We ran MACE-MPA-0 (machine-learned potential) on sillenite TiBi<sub>12</sub>O<sub>20</sub> and found that its heat of formation is -1.6 eV per atom.

We ran HISS on C4H10Cl2N10Zn [C2/c] (at 16 GPa) (remark: doubtful) and found that its directionally averaged hole effective mass (harmonic mean) is 2.416 m_0.

We ran r²SCAN on FeCuC5N6O [I4mm] and found that its photon energy at which the absorption coefficient reaches 10 μm⁻¹ is 3.144 eV, its reflectance at 589 nm is 9.624 %, its refractive index at 589 nm is 1.899, its optical extinction coefficient at a wavelength of 589 nm is 0.011, its refractive index at 193 nm is 1.957 and its optical extinction coefficient at a wavelength of 193 nm is 0.416.

When MoSr<sub>3</sub>O<sub>6</sub> [P2<sub>1</sub>/c, No. 14] (pressure: 6 GPa) is calculated with HSE, the calculated direct band gap is 3.972 eV.